Q: What does r²SCAN give for the (111) surface of O<sub>8</sub>Te<sub>3</sub>Zn<sub>2</sub> (C2/c, monoclinic) (outermost layer Te, subsurface ZnO<sub>3</sub>)?
A: The out-of-plane displacement of outer tellurium atoms (positive away from the slab centre) is 0.00 Å.

Task: estimate the HSE result for the F–F complex (F<sub>i</sub>–F<sub>i</sub>) in Ge (germanium) (remark: shallow levels aren't counted).
Answer: highest stable charge state q<sub>max</sub> 0 e and lowest stable charge state -2 e